First-principles data

clean Ru(0001), O atom (bonded to C and Hf) of intact adsorbed Hf(OEt)4, coverage = 0.63/nm2; RPBE ΔSCF on r²SCAN+rVV10 geometries (remark: its lab check passed, but had no case like this); binding energy of the O 1s photoemission line (zero at the Fermi level, calibrated using one measured line) 531.13 eV
α-cristobalite SiO2(101) slab with single (Q3) silanols at a coverage of 4.9 nm⁻², O atom (in C9H17N2O3Zr; bonded to O and C; accepting an H bond from O) of the adsorbed product of the step O-Zr(C5H5)(NMe2)2* + O3 → O-Zr(C5H5)(NMe2)(NMeCH2-OOOH)* (earlier: ZrCp(NMe2)3 binds at O-H and loses NMe2 as HNMe2), coverage = 0.61/nm2; r²SCAN ΔSCF on r²SCAN+rVV10 geometries (remark: its lab check passed, but had no case like this; the product may have lower forms; less sure, as electrons probably drifted into a level that the hole pulls down); EB(O 1s) (adsorbate-free surface E_vac = 0, calibrated to one experimental line) 539.16 eV; O 1s chemical shift referenced to the substrate's own O 1s line 1.18 eV; final-state component of the O 1s CLS (referenced to the substrate line) -0.78 eV
hydroxylated monoclinic ZrO2(-111), with 4.5 bridging OH per nm², surface O atom (bonded to 3 Zr, and to Ga of the adsorbate; 1.0 Å below the adsorbate-free surface's top heavy atom) beside the adsorbed product of the step O-H* + GaMe3 → O-GaMe2* + CH4, coverage 0.75 per nm²; HSE06 ΔSCF on r²SCAN+rVV10 geometries (remark: its lab check passed, but had no case like this; the product may have lower forms); EB(O 1s) (adsorbate-free surface E_vac = 0, calibrated to one experimental line) 534.64 eV; O 1s chemical shift referenced to the substrate's own O 1s line 0.00 eV
Cu2O(111) (clean surface), surface O atom (bonded to 3 Cu, and to Si of the adsorbate; level with the adsorbate-free surface's top heavy atom) beside reacted SiH2Cl2 (split into ClH2Si (on Cu and O) and Cl (on Cu)), coverage = 0.81/nm2; r²SCAN ΔSCF on r²SCAN+rVV10 geometries (remark: its lab check passed, but had no case like this; another termination may be more stable; the surface is metastable, as it has a lower form; includes a rearrangement of the slab; other products may be lower); EB(O 1s) (adsorbate-free surface E_vac = 0, calibrated to one experimental line) 537.23 eV; O 1s chemical shift referenced to the substrate's own O 1s line 1.50 eV; O 1s BE shift from the substrate line (initial-state part only) 0.66 eV; final-state component of the O 1s CLS (referenced to the substrate line) 0.84 eV
clean Cu(100), O atom (bonded to N) of intact adsorbed NO, coverage = 0.99/nm2; PBEsol ΔSCF on r²SCAN+rVV10 geometries; binding energy of the O 1s photoemission line (zero at the Fermi level, calibrated using one measured line) 530.25 eV
hydroxyl-covered (0001) face of alpha-Al2O3 bearing 15.3 bridged OH groups per square nanometre, surface O atom (bonded to H and 2 Al, and to Ti of the adsorbate; donating 2 H bonds to O; 0.2 Å above the adsorbate-free surface's top heavy atom) beside intact adsorbed Ti(OMe)4, coverage = 0.73/nm2; r²SCAN ΔSCF on r²SCAN+rVV10 geometries (remark: its lab check passed, but had no case like this); EB(O 1s) (adsorbate-free surface E_vac = 0, calibrated to one experimental line) 535.88 eV; O 1s chemical shift referenced to the substrate's own O 1s line 1.64 eV; O 1s BE shift from the substrate line (initial-state part only) 1.37 eV; final-state component of the O 1s CLS (referenced to the substrate line) 0.27 eV
clean (010) surface of β-Ga2O3, surface O atom (bonded to 2 Ga, and to Zr of the adsorbate; 0.1 Å below the adsorbate-free surface's top heavy atom; one of 2 alike) beside reacted ZrCl4 (split into Cl3Zr (on Ga and O) and Cl (on Ga)), coverage = 0.73/nm2; HSE06 ΔSCF on r²SCAN+rVV10 geometries (remark: its lab check passed, but had no case like this; the surface is metastable, as it has a lower form; other products may be lower); EB(O 1s) (adsorbate-free surface E_vac = 0, calibrated to one experimental line) 535.99 eV; O 1s chemical shift referenced to the substrate's own O 1s line -0.30 eV
hydroxylated anatase TiO2(001) surface (4.7 terminal OH/nm²), surface O atom (bonded to Ti, and to Si of the adsorbate; accepting an H bond from O; 0.1 Å above the adsorbate-free surface's top heavy atom) beside the adsorbed product of the step O-H* + SiH(NMe2)3 → O-SiH(NMe2)2* + HNMe2, coverage = 0.78/nm2; r²SCAN ΔSCF on r²SCAN+rVV10 geometries (remark: its lab check passed, but had no case like this; the real surface's full reconstruction is left out; the product may have lower forms); EB(O 1s) (adsorbate-free surface E_vac = 0, calibrated to one experimental line) 536.63 eV; O 1s chemical shift referenced to the substrate's own O 1s line 0.98 eV; O 1s BE shift from the substrate line (initial-state part only) 0.04 eV; final-state component of the O 1s CLS (referenced to the substrate line) 0.94 eV
non-crystalline InGaZnO4 carrying 6.9 OH per nm² of surface, surface O atom (bonded to Zn and Ga, and to Ga of the adsorbate; 0.5 Å below the adsorbate-free surface's top heavy atom) beside intact adsorbed Ga(NMe2)3, coverage = 0.86/nm2; PBEsol ΔSCF on r²SCAN+rVV10 geometries (remark: its lab check passed, but had no case like this; one small patch, and a learned potential made the glass; the surface is metastable, as it has a lower form; a bond of the surface opens); EB(O 1s) (adsorbate-free surface E_vac = 0, calibrated to one experimental line) 535.21 eV; O 1s chemical shift referenced to the substrate's own O 1s line 0.57 eV
hydroxylated monoclinic HfO2(-111), with 2.3 terminal OH and 2.3 bridging OH per nm², surface O atom (bonded to Hf, and to Sn of the adsorbate; accepting an H bond from O; level with the adsorbate-free surface's top heavy atom) beside the adsorbed product of the step O-Sn(NMe2)3* + H2O → O-Sn(NMe2)2(OH)* + HNMe2 (earlier: Sn(NMe2)4 binds at O-H and loses NMe2 as HNMe2), coverage 0.76 per nm²; PBEsol ΔSCF on r²SCAN+rVV10 geometries (remark: its lab check passed, but had no case like this; the product may have lower forms); EB(O 1s) (adsorbate-free surface E_vac = 0, calibrated to one experimental line) 535.05 eV; O 1s chemical shift referenced to the substrate's own O 1s line -0.30 eV
(0001)-oriented hexagonal La2O3 with a hydroxylated surface carrying 10.0 OH sites per nm², surface O atom (bonded to 3 La, and to Al of the adsorbate; 0.3 Å below the adsorbate-free surface's top heavy atom) beside the adsorbed product of the step O-H* + AlMe3 → O-AlMe2* + CH4, coverage = 0.83/nm2; PBEsol ΔSCF on r²SCAN+rVV10 geometries (remark: its lab check passed, but had no case like this; one of several forms of this termination; the surface is metastable, as it has a lower form; the product may have lower forms; a little less sure, as it converged slowly); EB(O 1s) (adsorbate-free surface E_vac = 0, calibrated to one experimental line) 532.74 eV
bixbyite-phase In2O3(111) after hydroxylation, with 3.4 OH/nm² in bridging positions, surface O atom (bonded to 3 In, and to In of the adsorbate; 0.4 Å below the adsorbate-free surface's top heavy atom) beside the adsorbed product of the step O-InMe2* + H2O → O-InMe(OH)* + CH4 (earlier: InMe3 binds at O-H and loses Me as CH4), coverage = 0.56/nm2; r²SCAN ΔSCF on r²SCAN+rVV10 geometries (remark: its lab check passed, but had no case like this; the product may have lower forms); EB(O 1s) (adsorbate-free surface E_vac = 0, calibrated to one experimental line) 534.23 eV; O 1s chemical shift referenced to the substrate's own O 1s line 0.36 eV; O 1s BE shift from the substrate line (initial-state part only) 0.20 eV; final-state component of the O 1s CLS (referenced to the substrate line) 0.16 eV
amorphous Al2O3 between TiN(001) electrodes with 5.2 more O per nm², O atom (bonded to 4 Al at 1.84 to 2.18 Å; 2.9 Å from the defect's centre; 5.0 Å into the amorphous Al2O3 from the electrode's outer plane) at an O vacancy (2.1 Å into the amorphous Al2O3 from the electrode's outer plane) in a stack; LAK ΔSCF on r²SCAN geometries (remark: atoms' shifts narrowly missed their lab check; one small model of the interface; the stack has a lower, rebuilt form; the oxide's binding energies are probably too high); O 1s CEBE (zero at EF, scale calibrated to one measured line) 532.57 eV
TiN(100) (clean surface), O atom (bonded to W, and to Ti of the surface) of intact adsorbed WOCl4, coverage = 0.86/nm2; RPBE ΔSCF on r²SCAN+rVV10 geometries (remark: its lab check passed, but had no case like this); binding energy of the O 1s photoemission line (zero at the Fermi level, calibrated using one measured line) 530.17 eV
W(110)/a-Al2O3/W(110) MIM structure with 6.2 added oxygen atoms per nm², O atom (bonded to 1 Si at 1.61 Å and 2 Al at 1.83 to 1.97 Å; bonded to the added Si; 3.8 Å into the amorphous Al2O3 from the electrode's outer plane) at Si on Al's site (3.1 Å into the amorphous Al2O3 from the electrode's outer plane) in a stack; PBEsol ΔSCF on r²SCAN geometries (remark: atoms' shifts narrowly missed their lab check; one small model of the interface; the stack has a lower, rebuilt form; includes a wider rearrangement of the stack; the oxide's binding energies are probably too high); O 1s CEBE (zero at EF, scale calibrated to one measured line) 532.90 eV
(OH + H)/Ge(100)-(2×1) (one pair per dimer, all OH on one side of the row), O atom (bonded to Mo; accepting an H bond from O; one of 2 alike) of intact adsorbed MoO2Cl2, coverage = 0.78/nm2; PBEsol ΔSCF on r²SCAN+rVV10 geometries (remark: its lab check passed, but had no case like this; less sure, as electrons probably drifted into a level that the hole pulls down); EB(O 1s) (adsorbate-free surface E_vac = 0, calibrated to one experimental line) 535.83 eV
hydroxylated w-ZnO(0001) with a bridging OH coverage of 5.6 nm⁻², surface O atom (bonded to 3 Zn, and to In of the adsorbate; level with the adsorbate-free surface's top heavy atom) beside the adsorbed product of the step O-H* + InCp → O-In* + CpH, coverage = 0.92/nm2; PBEsol ΔSCF on r²SCAN+rVV10 geometries (remark: its lab check passed, but had no case like this; the slab has an unscreened polarization field; the slab's own field lowers the top's lines by roughly 0.2 eV against the substrate's; the product may have lower forms); EB(O 1s) (adsorbate-free surface E_vac = 0, calibrated to one experimental line) 532.74 eV; O 1s chemical shift referenced to the substrate's own O 1s line -0.79 eV
Ir(111)-(2×2) with 0.25 ML of O in fcc sites, O atom (in C3CoNO4; bonded to C and Co) of reacted Co(CO)3(NO) (split into C2CoNO3 (on Ir) and CO (on Ir and O)), coverage = 0.98/nm2; PBEsol ΔSCF on r²SCAN+rVV10 geometries (remark: its lab check passed, but had no case like this; other products may be lower); binding energy of the O 1s photoemission line (zero at the Fermi level, calibrated using one measured line) 530.94 eV
(0001)-oriented β-Si3N4 with surface concentrations of 6.0 × 10¹⁴ OH/cm² and 6.0 × 10¹⁴ NH/cm², surface O atom (bonded to Si, and to Zr of the adsorbate; accepting an H bond from N; level with the adsorbate-free surface's top heavy atom) beside intact adsorbed ZrCl4, coverage = 0.67/nm2; HSE06 ΔSCF on r²SCAN+rVV10 geometries (remark: its lab check passed, but had no case like this; the surface is metastable, as it has a lower form; a bond of the surface opens); EB(O 1s) (adsorbate-free surface E_vac = 0, calibrated to one experimental line) 536.90 eV
bare Si(100) slab with p(2×2) dimer buckling, O atom (bonded to Mo, and to Si of the surface; O-Mo 1.83 Å, O-surface Si 1.74 Å) of intact adsorbed MoO2Cl2, coverage = 0.85/nm2; PBEsol ΔSCF on r²SCAN+rVV10 geometries (remark: its lab check passed, but had no case like this; at best metastable, as a reacted form is lower; less sure, as electrons probably drifted into a level that the hole pulls down); EB(O 1s) (adsorbate-free surface E_vac = 0, calibrated to one experimental line) 536.39 eV
GaN(10-10), with one OH on each top Ga and one H on each top N, surface O atom (bonded to H and Ga, and to Hf of the adsorbate; donating an H bond to O; level with the adsorbate-free surface's top heavy atom) beside reacted Hf(NMe2)4 (split into C6H18HfN3 (on O) and C2H7N (with H from the slab, with no bond to the surface)), coverage 1.01 per nm²; r²SCAN ΔSCF on r²SCAN+rVV10 geometries (remark: its lab check passed, but had no case like this; other products may be lower); EB(O 1s) (adsorbate-free surface E_vac = 0, calibrated to one experimental line) 536.59 eV
(OH + H)/Si0.5Ge0.5(100) (Si–OH and Ge–H on each dimer, alternate sides of the row), O atom (in O3Ru; bonded to Ru, and to 2 Si of the surface) of reacted RuO4 (split into O2Ru (on Ge and Si), O (on Si) and O (on Ge and Si)), coverage = 0.82/nm2; PBEsol ΔSCF on r²SCAN+rVV10 geometries (remark: its lab check passed, but had no case like this; one random arrangement of the alloy; other products may be lower); EB(O 1s) (adsorbate-free surface E_vac = 0, calibrated to one experimental line) 536.35 eV
bare InP(110), O atom (bonded to O, and to In of the surface) of intact adsorbed O2, coverage 0.68 per nm²; HSE06 ΔSCF on r²SCAN+rVV10 geometries (remark: its lab check passed, but had no case like this; a bond of the surface opens; less sure, as electrons probably drifted into a level that the hole pulls down); EB(O 1s) (adsorbate-free surface E_vac = 0, calibrated to one experimental line) 535.85 eV
amorphous HfO2 sandwiched between Ti3AlC(001) electrodes, O atom (bonded to 1 Ti at 2.04 Å and 2 Hf at 2.04 to 2.08 Å; 2.4 Å from the defect's centre; 2.2 Å into the amorphous HfO2 from the electrode's outer plane) at interstitial H (0.9 Å outside the electrode's outer plane) in a stack; PBEsol ΔSCF on r²SCAN geometries (remark: atoms' shifts narrowly missed their lab check; one small model of the interface; the stack's own moments are left out; the oxide's binding energies are probably too high); O 1s CEBE (zero at EF, scale calibrated to one measured line) 531.13 eV
non-crystalline Ta2O5 carrying 4.7 OH per nm² of surface, surface O atom (bonded to H and Ta, and to Ti of the adsorbate; donating an H bond to O; 1.1 Å below the adsorbate-free surface's top heavy atom) beside the adsorbed product of the step O-H* + Ti(OiPr)4 → O-Ti(OiPr)3* + iPrOH, coverage = 0.79/nm2; PBEsol ΔSCF on r²SCAN+rVV10 geometries (remark: its lab check passed, but had no case like this; one small patch, and a learned potential made the glass; the surface is metastable, as it has a lower form; the product may have lower forms); EB(O 1s) (adsorbate-free surface E_vac = 0, calibrated to one experimental line) 535.98 eV; O 1s chemical shift referenced to the substrate's own O 1s line 0.63 eV